cubic BAs in F-43m, Be-on-B substitution (BeB), q = -1, n_def = 1 × 10²⁰ cm⁻³, no scattering by free carriers by PBEsol (partly with r2SCAN force constants) + T-matrix and Boltzmann transport (remark: the same calculation in r2SCAN missed its lab check on dopants that give free carriers) -> avg. phonon-defect scattering rate (ΔIFC only, f = 1.5 THz) 0.072 ns⁻¹, avg. phonon-defect scattering rate (ΔIFC only, f = 2 THz) 0.24 ns⁻¹, avg. phonon-defect scattering rate (ΔIFC only, f = 3 THz) 1.8 ns⁻¹, avg. phonon-defect scattering rate (ΔIFC only, f = 4 THz) 16 ns⁻¹, avg. phonon-defect scattering rate (ΔIFC only, f = 6 THz) 26 ns⁻¹, avg. phonon-defect scattering rate (ΔIFC only, f = 8 THz) 23 ns⁻¹
MgO in Fm-3m, Au on Mg's site, charge +1, 2 unpaired electrons, no free-carrier scattering, 1e20 defects/cm³ by r2SCAN + T-matrix and Boltzmann transport (remark: this method missed its lab check on dopants that give free carriers; the defect's scattering is probably a little low; leaves out scattering by the defect's spin or reorientation) -> avg. phonon-defect scattering rate (ΔIFC only, f = 2 THz) 0.15 ns⁻¹, avg. phonon-defect scattering rate (ΔIFC only, f = 3 THz) 0.72 ns⁻¹, avg. phonon-defect scattering rate (ΔIFC only, f = 4 THz) 2.3 ns⁻¹, avg. phonon-defect scattering rate (ΔIFC only, f = 6 THz) 10 ns⁻¹, avg. phonon-defect scattering rate (ΔIFC only, f = 8 THz) 40 ns⁻¹, avg. phonon-defect scattering rate (ΔIFC only, f = 12 THz) 140 ns⁻¹